First-principles data

GaAlAg2Te4 in I-4, tetragonal | DFT (LDA) (remark: doubtful: it includes the strain energy of another functional's geometry) | mixing enthalpy with respect to I-42d AgAlTe2 and I-42d AgGaTe2 1.093 meV/atom